Calculated properties

5-atom Ti cluster on the bare GaN(10-10) surface, lowest-energy geometry found, no chemical reaction with the support; rev-vdW-DF2 (remark: the same calculation in r2SCAN+rVV10 missed its lab check; the intact adatom is only metastable; rests on an intact structure that is metastable against reacting with the surface); per-atom dissociation energy of the supported cluster into isolated adatoms: -0.08 eV; E_(N−1) + E1 − EN (adsorbed clusters and isolated adatom): -0.39 eV
isolated In adatom at the B-type step (triangular microfacet) on Al(111); transition-state theory on PBEsol with r2SCAN+rVV10's prefactor (remark: the same calculation in r2SCAN+rVV10 missed its lab check on barriers; only a scale, as the barrier is under 3 kT); step-down hop rate per path at 400 °C: 3.7e+10 s⁻¹
cubic Y2O3, F_{O}–Ca_{Y} complex, charge -1, spin 1/2, on the Y site with 6 O at a mean 2.28 Å, about C1 symmetry, nucleus: Y with 5 O at 2.23 to 2.35 Å and 1 F at 2.34 Å, with the most spin; DD-PBE0 on HSE06 geometries; local spin population from Voronoi analysis: 0.152 electrons
HfO2 (P42/nmc), Rh on Hf's site; r2SCAN with HSE06 band edges (remark: less sure for a partly filled d or f shell; a charge may not be stable; the host's gap may be too narrow); charge-state transition level (3+/4+) referenced to the VBM: 1.31 eV; charge-state transition level (3+/4+) under the CBM: 5.06 eV; charge-state transition level (2+/3+) referenced to the VBM: 1.32 eV; charge-state transition level (2+/3+) under the CBM: 5.05 eV; charge-state transition level (+/2+) referenced to the VBM: 1.50 eV; charge-state transition level (+/2+) under the CBM: 4.87 eV
shorted thin-film capacitor of wurtzite-structured ZnO(0001) with Ta-terminated TaC(111) as top and bottom electrodes, t = 8 cation layers, B1 TaC strain-matched to the film, single-domain state; RPBE on r2SCAN+rVV10 geometries (remark: not checked against measurements; an interface reacted; sensitive to the k-mesh; carriers spilled into the film in r2SCAN+rVV10, so barriers and fields reflect a pinned band edge, not the interface); internal electric field along the film normal (positive along the polarization): 4.8 MV/cm
amorphous multicomponent oxide with In, Ga and Zn cations in a mole ratio of 1:4:1, Ga atom (bonded to 5 O; 3.96 Å from the defect) at an O vacancy holding one H (charge -1; as H on metal; the missing O was bonded to 1 In, 1 Ga and 2 Zn; nearest metals Zn at 1.9 Å, Zn at 2.0 Å, Ga at 2.2 Å, In at 2.2 Å and Ga at 3.4 Å); r²SCAN (remark: such values missed their lab check; a learned potential made the glass; metals trap two of the electrons, and in HSE06 such forms are almost never as stable as charge +1; includes a lasting rearrangement of the glass; the sign means little, as η is near 1); C_Q (e²qQ/h) of ⁷¹Ga: 7.7 MHz; η (EFG): 0.95
quartz-type GeO2, P_{Ge}–N_{O} complex, charge 0, C1 symmetry, local vibrational mode: the 3rd highest of 7, shared by the defect's P and N, in a phonon gap; HSE06 at r2SCAN's lattice (remark: its lab check passed, but had no case like this); harmonic frequency: 741 cm^-1
cubic diamond (C), Si_{C}–Mg_{C} complex, -1 charge state, S = 1/2, symmetry close to Cs; HSE06; summed spin population Σρ(C): 0.96 electrons; summed spin population Σρ(Mg): 0.03 electrons; summed spin population Σρ(Si): 0.02 electrons